## monoclinic hafnium dioxide, F_O–Sn_Hf pair, charge -1, on the O site with 3 Hf at 2.04 to 2.14 Å
r2SCAN results
remark: such values missed their lab check, which had only other elements; the frozen core may make Hf's shifts 10 to 20% too large
Hf 4f EB(defective) − EB(pristine) in the initial-state picture for an atom 2.8 Å from the defect centre: -0.03 eV
Hf 4f EB(defective) − EB(pristine) in the initial-state picture for an atom 3.1 Å from the defect centre: 0.03 eV
Hf 4f core-electron binding energy shift ΔCEBE referenced to defect-free bulk (initial-state model, mean of 2 atoms at a distance of 3.4 Å from the defect centre): -0.33 eV